Zr<sub>3</sub>Ni<sub>4</sub>Ge<sub>2</sub>Si<sub>2</sub> [Immm, No. 71] / DFT-PBEsol / near-Fermi-level density of states (DOS, window half-width ≈ 0.4 eV) 0.408 states/eV per atom / polycrystalline shear modulus in the Voigt-Reuss-Hill approximation 109.6 GPa / E<sub>VRH</sub> 272.5 GPa / Poisson's ratio (Voigt–Reuss–Hill average) 0.243 / polycrystalline longitudinal sound velocity 6.562 km/s / isotropic aggregate V<sub>S</sub> 3.822 km/s